First-principles data

crystal & symmetry & functional & electrons per atom (filled shells, Nb 4d) & band centre from the Fermi level (filled shells, Nb 4d) [eV] & electrons per atom (filled shells, As 4s) & band centre from the Fermi level (filled shells, As 4s) [eV] & electrons per atom (filled shells, As 4p) & band centre from the Fermi level (filled shells, As 4p) [eV] \\
\hline
NbAs & P6̄m2 & DFT-r2SCAN & 4.3 & -2.47 & 1.5 & -11.48 & 3.5 & -3.64 \\